Calculated properties

1. thermal ALD of Cu on Cu(111) from Cu(hfac)2, then chd, doses: 10 Pa for 2 s then 100 Pa for 10 s, with 5 s purges, chd: 1,3-cyclohexadiene, hfac: hexafluoroacetylacetonate: a mean-field microkinetic model on rev-vdW-DF2 (worse than guessing on published processes) (remark: this model missed its lab check; the precursor already loosens a ligand as it lands; the model has no sink for the precursor's carbon, so any that stays limits growth; self-limited growth) net Cu growth per cycle (100 °C) 1.5 atoms/nm², net Cu growth per cycle (200 °C) 2.5 atoms/nm², net Cu growth per cycle (300 °C) 2.1 atoms/nm²